compound  symmetry  case  theory  nearest-neighbor Ni-Se distance (charge state 0) [Å]  distance of the Ni atom from the lattice site, charge 0 [Å]  nearest-neighbor Ni-Se distance (charge state -1) [Å]  distance of the Ni atom from the lattice site, charge -1 [Å]
MgSe8Zn7  F-43m  nickel at the magnesium position (Ni_Mg), an ordered alloy  DFT-HSE06  2.42  0.10  2.40  0.07